Calculated properties

Compound, Space group, Method, Electron effective mass m* [m_0]
EuSc2O4, Fd-3m, r2SCAN, 0.84
CsK2Mg3H9, R-3m, r2SCAN, 0.43
ordered Cs2AgSb0.5P0.5, "Amm2, no. 38", r2SCAN+rVV10, 0.44
AuGeP, "R3m, no. 160", r2SCAN, 0.18
Na9ScMo6O24, R-3, r2SCAN, 22.00
K2(OH)Cl, "P2_1/m, no. 11", r2SCAN, 0.48
Ca5In2P6, "Pbam, no. 55", r2SCAN, 0.42
Tl2GeBr2F2, "I4/mmm, no. 139", r2SCAN, 0.48
Li4NH, I41/a, r2SCAN, 0.53
KCd2MnBr8, P-1, r2SCAN+U+rVV10, 4.00
Cs2NaScH6, "Fm-3m, no. 225", r2SCAN, 1.10
CsO3, "P2_1/c, no. 14", r2SCAN, 14.00